DFT results

Compound, Case, Functional, Remark, "log10 of the pre-exponential factor of the diffusion coefficient in cm²/s, q = +2, from 100 to 400 °C"
an O vacancy in amorphous In-Ga-Zn oxide (In:Ga:Zn = 3:1:2), 168-atom sample no. 2, r²SCAN + transition-state theory, a learned potential made the glass; not checked against measurements, -2.4
oxygen vacancy (V_O) in amorphous indium zinc oxide with In:Zn = 5:1, "N = 174 atoms, sample 1", HSE06 (relaxed in HSE06) + transition-state theory with r²SCAN prefactors, a learned potential made the glass; not checked against measurements, -1.8